Computed values

compound  symmetry  system  theory  remark  result
Co3CuAl4  P2/m  (110) facet, 6.9 Å film  HSE06  -  density of states within about 0.2 eV of the Fermi level 0.256 states/eV per atom
Co7Cu  Imm2  (100) facet, 6.1 Å film  LDA  -  density of states within about 0.2 eV of the Fermi level 1.258 states/eV per atom; spin polarisation near the Fermi level -74.52 %; largest spin moment on one atom 1.886 μB
URuB4  Cmmm  (010) facet, 14.0 Å film  HSE06  -  density of states within about 0.2 eV of the Fermi level 0.313 states/eV per atom
Pt2Sn  I4/mmm  (100) surface, 9.8 Å film  r2SCAN  -  density of states within about 0.2 eV of the Fermi level 0.424 states/eV per atom
Rh2InP  Pmmn  (100) surface, 7.1 Å film  HISS  -  density of states within about 0.2 eV of the Fermi level 0.259 states/eV per atom
Hf6CN2  P-31m  (11-20) facet, 5.6 Å film  HSE06  -  density of states within about 0.2 eV of the Fermi level 0.811 states/eV per atom
VRh8  I4/mmm  (110) surface, 11.3 Å film  r2SCAN+SOC  -  density of states within about 0.2 eV of the Fermi level 1.252 states/eV per atom
Pd4P  I41/a  (110) surface, 5.4 Å film  r2SCAN  -  density of states within about 0.2 eV of the Fermi level 0.406 states/eV per atom
Nb3Ir4Zn  P4/mmm  -  r2SCAN+D3(BJ)-ATM  -  density of states within about 0.2 eV of the Fermi level 0.752 states/eV per atom
La4RuIr  Cmmm  (100) facet, 18.8 Å film  r2SCAN+SOC  -  density of states within about 0.2 eV of the Fermi level 0.661 states/eV per atom
YPt2Cu2  I4/mmm  (100) facet, 5.6 Å film  HSE12s  doubtful  density of states within about 0.2 eV of the Fermi level 0.229 states/eV per atom
RuRh3  P63/mmc  (0001) surface, 6.5 Å film  HSE06  doubtful  density of states within about 0.2 eV of the Fermi level 1.362 states/eV per atom
HfRuSi  Pnma  (010) facet, 6.1 Å film  HSEsol  -  density of states within about 0.2 eV of the Fermi level 0.428 states/eV per atom
Au2Cu3  -  (001) thin film, about 15 Å thick, with Li for the outermost Au  LDA  doubtful  density of states within about 0.2 eV of the Fermi level 0.365 states/eV per atom
WIr2Al8  Immm  (001) facet, 5.5 Å film  PBEsol  -  density of states within about 0.2 eV of the Fermi level 0.634 states/eV per atom
Ag4Cu3Al  R3m  (11-20) surface, 4.2 Å film  PBEsol  -  density of states within about 0.2 eV of the Fermi level 0.439 states/eV per atom